| Crystal | Space group | Method | CBM effective mass [m0] | experimental value |
|---|---|---|---|---|
| NaZnAsSe3 | P21/m | r2SCAN+rVV10 | 0.29 | - |
| NaBaBiHfO₆ | No. 216 | DFT (r2SCAN) | 0.38 | - |
| SrO | No. 194 | DFT (r2SCAN) | 0.62 | SrO (Fm-3m): electron mass 0.77 m_e (polaron, Hall mobility) |
| Rb₂BaP₄O₁₂ | No. 82 | DFT (r2SCAN) | 0.53 | - |
| KFeP₂S₇ | No. 5 | DFT (r2SCAN) | 5.40 | - |
| C₁₃H₁₇BrN₂O | No. 4 | r2SCAN+rVV10 | 4.50 | - |
| BiSb3Te6 | R3m | HSE06+SOC | 0.23 | - |
| Ba₂ScMoO₆ | No. 139 | r2SCAN+U | 1.30 | - |
| KAgRe2O8 | C2/m | DFT (r2SCAN) | 3.50 | - |
| HgGa2Se2 | R-3m | r2SCAN+rVV10 | 0.29 | - |
| ZnAlMoO₄ | No. 63 | r2SCAN+U | 0.39 | - |
| CsNa2BO3 | Pmmn | DFT (r2SCAN) | 0.43 | - |
| Ti2FePdBi2 | I-42d | DFT (r2SCAN) | 2.10 | - |
| SnReF₆ | No. 225 | DFT (r2SCAN) | 14.00 | - |
| Na₃Cd₂CoO₆ | No. 12 | r2SCAN+U | 7.50 | - |
| Y₄NiMn₃O₁₂ | No. 2 | r2SCAN+U | 1.20 | - |